DFT results

Crystal, Space group, Case, Functional, Remark, E_form [eV/atom]
TaSnS4, P2/m, "sheet, 1 layer", PBE+D3(BJ), -, -0.7
AlGaN2, R-3m, -, PBE+D3(BJ), doubtful: it includes the strain energy of another functional's geometry, -0.7
GaAl2P3, P3m1, -, PBE, doubtful: it includes the strain energy of another functional's geometry, -0.6
BaCd2P2, P-3m1, -, r²SCAN, -, -0.7
Ti2ZrN3, C2/m, -, r²SCAN, -, -1.9
BiAl10InBa10, Pmm2, -, PBE, doubtful: it includes the strain energy of another functional's geometry, -0.4
TaVC2, R-3m, -, PBE, -, -0.6
Fe2PCl, P4mm, -, LDA, doubtful: it includes the strain energy of another functional's geometry, -0.2
CuNiCo2, Pmm2, -, PBE, doubtful: it includes the strain energy of another functional's geometry, 0.1
BiGaFeMn, Pmn2_1, -, PBEsol, -, 0.2
BaSeS, Cc, -, SevenNet-0+D3(BJ) (machine-learned potential), -, -1.5
SnGeSi2O8, C2, -, PBE, doubtful: it includes the strain energy of another functional's geometry, -2.0